- CuSe2 (space group #205), V_Cu⁰ center, calculated in a cell of 24 atoms: GGA-PBEsol density of states within about 0.4 eV of the Fermi level 0.597 states/eV per atom
- Ti3MoCN3 (space group #38): r²SCAN density of states within about 0.4 eV of the Fermi level 0.335 states/eV per atom